{"formula": "orthorhombic MnAlSi", "sg": "No. 62", "xc": "HSE06 hybrid DFT", "calculated energy band gap [eV]": 1.9}
{"formula": "orthorhombic ScTi3O6", "sg": "No. 65", "xc": "r2SCAN+U", "formation energy per atom [eV/atom]": -3.3}